PET-OMAD-S (machine-learned potential) gives Rb3TaO8 (I-42m) an isotropic shear modulus μ (Hill approximation) of 10.99 GPa, a Hill Young's modulus E_H of 29.65 GPa, a single-crystal elastic constant C11 of 62.74 GPa, a single-crystal elastic constant C12 of 33.17 GPa, a single-crystal elastic constant C13 of 20.35 GPa and a single-crystal elastic constant C33 of 37.37 GPa.